Calculated properties

At the HSE06 level, BaPtZn2Ga (I4mm) shows a formation energy per atom of -0.5 eV per atom.

According to PBEsol, Ti₂PtPd (Cmmm, #65) has a formation energy per atom of -0.8 eV per atom.

According to SevenNet-l3i5 (machine-learned potential), tetragonal Heusler Rh₂CoSb has a formation energy per atom of -0.2 eV per atom.

In experiments on Li3N (P6/mmm), the formation enthalpy is -164.4 kJ/mol, or -0.426 eV/atom (298 K). According to RPA@r2SCAN, Li₃N (Pm3̄m, #221) has a formation energy per atom of -0.4 eV per atom.

According to PBEsol, KRbLaYTe₃S (Pm, #6) has a formation energy per atom of -1.5 eV per atom.

According to vdW-DF2, CaAg₂Se₂ (P3̄m1, #164) has a formation energy per atom of -0.9 eV per atom.

At the HSE06 level, Ti4N3 (Cmmm) shows a formation energy per atom of -1.7 eV per atom.

At the r2SCAN level, BaCaPH (P6₃mc, #186) shows a formation energy per atom of -1.1 eV per atom.

According to HSE06, LaCuS₂ (P4̄2₁m, #113) has a formation energy per atom of -1.6 eV per atom.

At the TM level, CdSn2As2 (R-3m) (remark: doubtful: it includes the strain energy of another functional's geometry) shows a formation energy per atom of -0.1 eV per atom.

According to SOGGA11, Sc8CuRuRh2 (I4/mmm) has a formation energy per atom of -0.5 eV per atom.

According to PBEsol, Mo₂SiGe (Amm2, #38) has a formation energy per atom of -0.2 eV per atom.

According to r2SCAN, Sc₂AsO₂ (I4/mmm, #139) has a formation energy per atom of -2.8 eV per atom.

At the PBEsol level, Li₂TlSb (Fm3̄m, #225) shows a formation energy per atom of -0.4 eV per atom.

According to PET-OMAD-S+D3(BJ) (machine-learned potential), Bi₃SbSe₄Te₂ (Cm, #8) has a formation energy per atom of -0.3 eV per atom.

According to RPA@r2SCAN, LiGeNO (Pmmn) has a formation energy per atom of -1.1 eV per atom.